compound & space group & theory & electronic DOS in a window of about ±0.4 eV centered on the Fermi energy [states/eV per atom] \\
\hline
Mg$_{5}$Rh$_{6}$V & Cmmm & r²SCAN+rVV10 & 0.450 \\